- gaseous InCl(NEt2)⁻, anion of: chloro(diethylamido)indium: ωB97M-V//ωB97X-D3(BJ) ground-state spin multiplicity 1